HfN (hafnium nitride) in No. 225, under uniaxial tension along [111], all other stress components relaxed by DFT (r2SCAN) (remark: past the first instability in r2SCAN) -> d(Hf–N) of the most stretched bond at tensile strain ε = 50% 2.634 Å